In-Ga-O in the amorphous phase (In:Ga at. ratio 3:1), O atom (bonded to 1 In and 2 Ga at 1.83 to 2.21 Å), defect-free, quenched sample 6 by LAK on r2SCAN geometries (remark: such values missed their lab check; a learned potential made the glass) => ¹⁷O NMR quadrupolar coupling parameter C_Q 5.53 MHz
Ga-Zn-O in the amorphous phase (Ga:Zn at. ratio 1:5), O atom (bonded to 4 Zn at 1.88 to 2.08 Å) (the lower in coupling of 2 such), defect-free, quenched sample 4 by LAK on r2SCAN geometries (remark: such values missed their lab check; a learned potential made the glass) => ¹⁷O NMR quadrupolar coupling parameter C_Q 2.46 MHz
In-Zn-O in the amorphous phase (In:Zn at. ratio 1:3), O atom (bonded to 2 In and 2 Zn; 3.21 Å from the defect) at interstitial H (charge -1; as a hydroxyl; nearest metals Zn at 2.4 Å, Zn at 2.4 Å, Zn at 2.7 Å, Zn at 2.8 Å and Zn at 2.9 Å) by HSE06 on r2SCAN geometries (remark: such values missed their lab check; a learned potential made the glass; it may ionize in a larger cell; metals trap two of the electrons, and in HSE06 such forms are almost never as stable as charge +1; includes a lasting rearrangement of the glass) => ¹⁷O NMR quadrupolar coupling parameter C_Q -2.27 MHz
amorphous In-Ga oxide (In:Ga = 1:1), O atom (bonded to 1 In and 2 Ga; 3.70 Å from the defect) at an O vacancy holding two H (charge +2; as one H on metal and a hydroxyl; the missing O was bonded to 3 In and 1 Ga; nearest metals In at 2.0 Å, In at 2.2 Å, Ga at 2.4 Å, In at 2.8 Å and In at 3.8 Å) by r²SCAN (remark: such values missed their lab check; a learned potential made the glass) => ¹⁷O NMR quadrupolar coupling parameter C_Q 4.10 MHz, EFG asymmetry parameter η 0.35
amorphous InGaZnO4, O atom (bonded to 2 In and 2 Zn; 3.71 Å from the defect) at an O vacancy with one H 2.7 Å away (charge -1; as H on metal; the missing O was bonded to 1 In and 2 Zn; the metals nearest to the vacant site are Zn at 1.2 Å, Zn at 1.8 Å, In at 2.3 Å, Ga at 2.9 Å and Ga at 2.9 Å) by LAK on r2SCAN geometries (remark: such values missed their lab check; a learned potential made the glass; metals trap two of the electrons, and in HSE06 such forms are almost never as stable as charge +1) => ¹⁷O NMR quadrupolar coupling parameter C_Q -2.98 MHz
Ga-Zn-O in the amorphous phase (Ga:Zn at. ratio 2:1), O atom (bonded to 3 Ga; 3.09 Å from the defect) at interstitial H (charge +1; as a hydroxyl; nearest metals Ga at 2.3 Å, Zn at 2.5 Å, Zn at 2.5 Å, Ga at 2.9 Å and Ga at 3.1 Å) by r²SCAN (remark: such values missed their lab check; a learned potential made the glass) => ¹⁷O NMR quadrupolar coupling parameter C_Q 6.13 MHz, EFG asymmetry parameter η 0.58
In-Ga-Zn oxide (amorphous, 2:1:1 metal atomic ratio), O atom (bonded to 2 In and 1 Zn; to 3 In and 1 Zn without the defect; 2.06 Å from the defect) at interstitial H (charge +1; as a hydroxyl; nearest metals Zn at 2.6 Å, In at 2.7 Å, In at 3.0 Å, In at 3.0 Å and In at 3.0 Å) by LAK on r2SCAN geometries (remark: such values missed their lab check; a learned potential made the glass; includes a lasting rearrangement of the glass) => ¹⁷O NMR quadrupolar coupling parameter C_Q 2.31 MHz
Ga-Zn-O in the amorphous phase (Ga:Zn at. ratio 5:1), O atom (bonded to 1 Ga and 2 Zn at 1.83 to 1.94 Å), defect-free, quenched sample 5 by LAK on r2SCAN geometries (remark: such values missed their lab check; a learned potential made the glass) => ¹⁷O NMR quadrupolar coupling parameter C_Q 4.28 MHz
In-Ga-Zn oxide (amorphous, 10:1:1 metal atomic ratio), O atom (bonded to 4 In at 2.14 to 2.29 Å), defect-free, quenched sample 5 by LAK on r2SCAN geometries (remark: such values missed their lab check; a learned potential made the glass; the sign means little, as η is near 1) => ¹⁷O NMR quadrupolar coupling parameter C_Q -0.93 MHz
In-Ga-Zn oxide (amorphous, 3:2:1 metal atomic ratio), O atom (bonded to 2 In and 1 Ga; 2.99 Å from the defect) at interstitial H (charge -1; as a hydroxyl; nearest metals Ga at 2.3 Å, In at 2.5 Å, Ga at 2.5 Å, In at 2.6 Å and In at 2.9 Å) by r²SCAN (remark: such values missed their lab check; a learned potential made the glass; metals trap two of the electrons, and in HSE06 such forms are almost never as stable as charge +1; includes a lasting rearrangement of the glass) => ¹⁷O NMR quadrupolar coupling parameter C_Q 2.60 MHz, EFG asymmetry parameter η 0.22
In-Zn-O in the amorphous phase (In:Zn at. ratio 1:1), O atom (bonded to 3 In and 1 Zn; 3.93 Å from the defect) at an O vacancy with one H 3.6 Å away (charge -1; as H on metal; the missing O was bonded to 1 In and 3 Zn; the metals nearest to the vacant site are In at 2.0 Å, Zn at 2.1 Å, In at 2.4 Å, In at 2.6 Å and Zn at 3.1 Å) by r²SCAN (remark: such values missed their lab check; a learned potential made the glass; it may ionize in a larger cell; metals trap two of the electrons, and in HSE06 such forms are almost never as stable as charge +1) => ¹⁷O NMR quadrupolar coupling parameter C_Q -1.82 MHz, EFG asymmetry parameter η 0.23
In-Ga-Zn oxide (amorphous, 3:1:1 metal atomic ratio), O atom (neighbours Zn at 1.95 Å (which has 4 O), In at 2.11 Å (5 O), In at 2.15 Å (5 O); 2.57 Å from the defect) at interstitial H (charge -1; as H on metal; nearest metals In at 1.8 Å, In at 2.3 Å, In at 2.7 Å, In at 3.0 Å and Ga at 3.2 Å) by HSE06 on r2SCAN geometries (remark: such values missed their lab check; a learned potential made the glass; usually not the lowest form at this charge) => ¹⁷O NMR quadrupolar coupling parameter C_Q 4.50 MHz, EFG asymmetry parameter η 0.85
In-Ga-O in the amorphous phase (In:Ga at. ratio 1:2), O atom (bonded to 4 In; 2.98 Å from the defect) at an O vacancy holding one H (charge +1; as H on metal; the missing O was bonded to 2 In and 2 Ga; nearest metals Ga at 1.9 Å, In at 2.1 Å, In at 2.3 Å, Ga at 2.5 Å and Ga at 3.7 Å) by HSE06 on r2SCAN geometries (remark: such values missed their lab check; a learned potential made the glass; the structure isn't a minimum in HSE06) => ¹⁷O NMR quadrupolar coupling parameter C_Q -3.10 MHz
In-Ga-Zn oxide (amorphous, 2:3:1 metal atomic ratio), O atom (bonded to 3 Ga at 1.82 to 2.02 Å), defect-free, quenched sample 4 by LAK on r2SCAN geometries (remark: such values missed their lab check; a learned potential made the glass) => ¹⁷O NMR quadrupolar coupling parameter C_Q 3.61 MHz
In-Ga-Zn oxide (amorphous, 1:1:2 metal atomic ratio), O atom (bonded to 3 In and 1 Zn; 3.16 Å from the defect) at an O vacancy (charge +2; the missing O was bonded to 2 In, 1 Ga and 1 Zn; nearest metals In at 2.3 Å, Zn at 2.5 Å, Ga at 2.8 Å, In at 2.8 Å and Ga at 3.0 Å) by HSE06 on r2SCAN geometries (remark: such values missed their lab check; a learned potential made the glass) => ¹⁷O NMR quadrupolar coupling parameter C_Q -3.02 MHz
In-Ga-Zn oxide (amorphous, 3:1:2 metal atomic ratio), O atom (bonded to 4 In; 3.81 Å from the defect) at an O vacancy (charge +2; the missing O was bonded to 1 In, 2 Ga and 1 Zn; nearest metals Zn at 2.2 Å, Ga at 2.3 Å, Ga at 2.4 Å, In at 2.5 Å and Zn at 3.4 Å) by r²SCAN (remark: such values missed their lab check; a learned potential made the glass) => ¹⁷O NMR quadrupolar coupling parameter C_Q -2.19 MHz, EFG asymmetry parameter η 0.51